Computed values

Calculations on the NbAs(001) (I4₁md)/Os(0001) (P6₃/mmc) interface with r²SCAN+rVV10 (remark: the work of separation and contact potential missed their lab checks) yield a work of separation W_sep of 3.47 J/m^2 and a contact potential difference Φ(NbAs) − Φ(Os) of -1.02 eV. With r²SCAN+rVV10, we obtain for the GeO₂(101̄1) (P3₁21)/Si₂CN₄(100) (Aea2) interface a work of separation W_sep of 2.38 J/m^2 and an interface dipole potential of -0.13 eV. With r²SCAN+rVV10, we obtain for the GeO₂(101̄1) (P3₁21)/SiO₂(100) (I4̄2d) interface a work of separation W_sep of 1.60 J/m^2 and an interface dipole potential of -0.31 eV. With r²SCAN+rVV10, we obtain for the BiFeO₃(112̄0) (R3c)/LiZnP(110) (F4̄3m) interface a work of separation W_sep of 1.28 J/m^2 and an interface dipole potential of -0.40 eV. Calculations on the ZnAl₂O₄(111) (Fd3̄m)/BiNbO₄(010) (Pnna) interface with r²SCAN+rVV10 yield a work of separation W_sep of 1.95 J/m^2 and an interface dipole potential of 2.45 eV. With r²SCAN+rVV10, we obtain for the AlInP₂(001) (P4̄m2) [zincblende (100)]/FeS₂(100) (Pa3̄) interface a work of separation W_sep of 1.48 J/m^2, a minimum distance across the interface d_min of 2.42 Å and an interface dipole potential of -0.16 eV. Calculations on the Sc₄C₃(110) (I4̄3d)/Cu₂GeS₃(010) (Cc) interface with r²SCAN+rVV10 yield a work of separation W_sep of 2.21 J/m^2 and an interface dipole potential of -1.97 eV. With r²SCAN+rVV10, we obtain for the AlPO₄(101̄0) (P3₁21)/YTaO₄(001) (P2/c) interface a work of separation W_sep of 0.97 J/m^2 and an interface dipole potential of -0.29 eV. Calculations on the CdAs₂(110) (I4₁22)/CuBSe₂(110) (I4̄2d) interface with r²SCAN+rVV10 yield a work of separation W_sep of 0.37 J/m^2. Calculations on the ScAl₃(110) (Pm3̄m)/Sc₄C₃(110) (I4̄3d) interface with r²SCAN+rVV10 (remark: this method failed a lab check: work of separation) yield a work of separation W_sep of 2.51 J/m^2. Calculations on Fm-3m TaC(100) on P-62m Pd2Si(10-10) with r²SCAN+rVV10 yield a work of separation W_sep of 2.21 J/m^2, a minimum distance across the interface d_min of 1.98 Å and a contact potential difference Φ(TaC) − Φ(Pd₂Si) of -1.00 eV. Calculations on the MgSe(100) (Fm3̄m)/SiO₂(101) (P4₃2₁2) interface with r²SCAN+rVV10 yield a work of separation W_sep of 1.18 J/m^2 and an interface dipole potential of -1.09 eV. With r²SCAN+rVV10, we obtain for the CuAl(112̄) (C2/m)/NbAs(001) (I4₁md) interface (remark: the work of separation and contact potential missed their lab checks) a work of separation W_sep of 1.63 J/m^2 and a contact potential difference Φ(CuAl) − Φ(NbAs) of -0.12 eV. Calculations on Fd-3m YRh2(100) on P-43m Cu3VS4(100) with r²SCAN+rVV10 (remark: this method failed a lab check: work of separation) yield a work of separation W_sep of 1.86 J/m^2. With r²SCAN+rVV10, we obtain for the MgSiAs₂(001) (I4̄2d)/MgGeAs₂(001) (I4̄2d) interface, coincidence cell 2 an ideal work of separation of 1.99 J/m^2 and an interface dipole energy of 0.06 eV. Calculations on the Ta₃S₂(010) (Aem2)/Si₂N₂O(100) (Cmc2₁) interface with r²SCAN+rVV10 (remark: this method failed a lab check: work of separation) yield a work of separation W_sep of 0.70 J/m^2.